compound & symmetry & system & theory & remark & result \\
\hline
hafnium(IV) telluride & P6$_3$mc, hexagonal & - & rev-vdW-DF2 & - & elastic modulus C$_{33}$ 35.06 GPa; elastic modulus C$_{44}$ 9.60 GPa; isotropic Poisson ratio (VRH) 0.235 \\
Ta$_7$Pt$_6$ & R$\bar{3}$m, rhombohedral & - & DFT-PBEsol & - & elastic modulus C$_{33}$ 479.2 GPa; elastic modulus C$_{44}$ 94.35 GPa; isotropic Poisson ratio (VRH) 0.288; polycrystalline longitudinal sound velocity 4.869 km/s; transverse elastic wave velocity in the polycrystal 2.656 km/s; Debye temperature from elastic constants 346.5 K \\
Mg$_4$IrCu$_3$ & P4/mmm, tetragonal & - & DFT-r2SCAN & - & elastic modulus C$_{33}$ 109.6 GPa; elastic modulus C$_{44}$ 70.60 GPa; isotropic Poisson ratio (VRH) 0.362; polycrystalline longitudinal sound velocity 4.424 km/s; transverse elastic wave velocity in the polycrystal 2.056 km/s; Debye temperature from elastic constants 279.3 K \\
Sc$_3$Cu$_2$Li & P4/mmm, tetragonal & lattice fixed to that of Sc$_3$Cu$_2$Zn & DFT-r2SCAN & - & elastic modulus C$_{33}$ 85.48 GPa; elastic modulus C$_{44}$ 40.62 GPa; isotropic Poisson ratio (VRH) 0.305; polycrystalline longitudinal sound velocity 5.284 km/s; transverse elastic wave velocity in the polycrystal 2.800 km/s; Debye temperature from elastic constants 359.2 K \\
Pb2Cd3SnS6 & P3m1 & - & DFT-PBEsol & - & elastic modulus C$_{33}$ 104.4 GPa; elastic modulus C$_{44}$ 39.27 GPa; median photon energy of the optical transitions 2.887 eV; isotropic Poisson ratio (VRH) 0.309; polycrystalline longitudinal sound velocity 4.131 km/s; transverse elastic wave velocity in the polycrystal 2.171 km/s \\
BaMgAg2As2O8 & P-3 & - & N12 & - & elastic modulus C$_{33}$ 134.7 GPa; elastic modulus C$_{44}$ 32.83 GPa; isotropic Poisson ratio (VRH) 0.314; polycrystalline longitudinal sound velocity 4.932 km/s; transverse elastic wave velocity in the polycrystal 2.568 km/s; Debye temperature from elastic constants 360.4 K \\
RhIn$_2$ & I4/mcm, tetragonal & - & DFT-r2SCAN & - & elastic modulus C$_{33}$ 98.67 GPa; elastic modulus C$_{44}$ 45.54 GPa; polycrystalline longitudinal sound velocity 3.325 km/s; transverse elastic wave velocity in the polycrystal 2.200 km/s; Debye temperature from elastic constants 263.0 K \\
Ti$_8$NiCd$_3$ & P4/mmm, tetragonal & - & DFT-PBEsol & - & elastic modulus C$_{33}$ 145.0 GPa; elastic modulus C$_{44}$ 73.55 GPa; isotropic Poisson ratio (VRH) 0.310; polycrystalline longitudinal sound velocity 5.204 km/s; transverse elastic wave velocity in the polycrystal 2.730 km/s; Debye temperature from elastic constants 354.9 K \\
Sr$_2$AuP & R3m, rhombohedral & lattice fixed to that of Ba$_2$AuP & LC-ωPBE+SOC & - & elastic modulus C$_{33}$ 25.48 GPa; elastic modulus C$_{44}$ 1.14 GPa; isotropic Poisson ratio (VRH) 0.324 \\
Y$_5$Cu$_4$Al & P4/mmm, tetragonal & lattice fixed to that of Sc$_5$Cu$_4$Al & DFT-r2SCAN & - & elastic modulus C$_{33}$ 194.1 GPa; elastic modulus C$_{44}$ 72.11 GPa; isotropic Poisson ratio (VRH) 0.342; polycrystalline longitudinal sound velocity 5.637 km/s; transverse elastic wave velocity in the polycrystal 2.761 km/s; Debye temperature from elastic constants 355.9 K \\
YSc$_2$As$_3$ & I4/mmm, tetragonal & - & DFT-PBEsol & - & elastic modulus C$_{33}$ 209.4 GPa; elastic modulus C$_{44}$ 40.08 GPa; isotropic Poisson ratio (VRH) 0.240; polycrystalline longitudinal sound velocity 5.546 km/s; transverse elastic wave velocity in the polycrystal 3.244 km/s; Debye temperature from elastic constants 386.6 K \\
SrTlO$_6$Br & P312, trigonal & lattice fixed to that of SrTlO$_6$I & DFT-r2SCAN & - & elastic modulus C$_{33}$ 76.54 GPa; elastic modulus C$_{44}$ 26.65 GPa; isotropic Poisson ratio (VRH) 0.299; polycrystalline longitudinal sound velocity 4.391 km/s; transverse elastic wave velocity in the polycrystal 2.352 km/s; Debye temperature from elastic constants 314.7 K \\
MgSc$_4$Ir$_2$ & R$\bar{3}$m, rhombohedral & - & DFT-HSE06 & - & elastic modulus C$_{33}$ 174.8 GPa; elastic modulus C$_{44}$ 28.86 GPa; isotropic Poisson ratio (VRH) 0.372; polycrystalline longitudinal sound velocity 4.572 km/s; transverse elastic wave velocity in the polycrystal 2.062 km/s; Debye temperature from elastic constants 255.8 K \\
KCoO$_2$ & P6$_3$/mmc, hexagonal & - & AM05 & - & elastic modulus C$_{33}$ 253.8 GPa; elastic modulus C$_{44}$ 67.71 GPa; isotropic Poisson ratio (VRH) 0.255; polycrystalline longitudinal sound velocity 7.050 km/s; transverse elastic wave velocity in the polycrystal 4.045 km/s; Debye temperature from elastic constants 603.5 K \\
CdCrRh2 & P4/mmm & - & DFT-r2SCAN & doubtful: a missing or small moment may come from starting with too little spin, or none & elastic modulus C$_{33}$ 279.4 GPa; elastic modulus C$_{44}$ 98.36 GPa \\
Fr$_2$SnH$_6$ & P$\bar{3}$m1, trigonal & - & DFT-HSE06 & - & elastic modulus C$_{33}$ 14.58 GPa; elastic modulus C$_{44}$ 7.60 GPa; isotropic Poisson ratio (VRH) 0.239; polycrystalline longitudinal sound velocity 2.101 km/s; transverse elastic wave velocity in the polycrystal 1.230 km/s; Debye temperature from elastic constants 151.0 K \\